Calculated properties

vacuum-separated HfO$_{2}$ (011) slab containing 8 cation planes and constructed from the non-centrosymmetric orthorhombic structure (space group Pca2_1), polar axis c, with 1 × (O replaced by 2 Cl) on each face per 37 Å² cell
functional: r²SCAN+rVV10
remark: not checked against measurements; it may have no barrier to the lower form; only metastable; the k-mesh can miss a band edge
electron affinity (from the bulk band edge, polarization's positive face): 3.04 eV
electron affinity (from the bulk band edge, polarization's negative face): 4.43 eV

antipolar Pbca Hf$_{0.5}$Zr$_{0.5}$O$_{2}$ (010) slab in vacuum (6 cation layers), indexed on a 10.0 × 5.2 × 5.1 Å cell, Hf and Zr in alternate planes, bare
functional: one-shot HSE06 on r²SCAN+rVV10 orbitals and geometries
remark: not checked against measurements; the k-mesh can miss a band edge
electron affinity (from the bulk band edge, face with the higher vacuum level): 4.16 eV
electron affinity (from the bulk band edge, face with the lower vacuum level): 3.26 eV

free-standing (100) slab of monoclinic (P21/c) ZrO$_{2}$ with 4 cation layers, bare
functional: HSE06 on r²SCAN+rVV10 geometries
remark: not checked against measurements; the k-mesh can miss a band edge
electron affinity (from the bulk band edge, mean of both faces): 3.30 eV

a free-standing (110) film of 6 cation layers cut from anatase (I41/amd) TiO2, bare
functional: one-shot HSE06 on r²SCAN+rVV10 orbitals and geometries
remark: not checked against measurements; one-shot gaps come out too wide in this compound; the k-mesh can miss a band edge
electron affinity (mean of both faces): 3.39 eV
calculated band gap (counting any surface states): 4.7 eV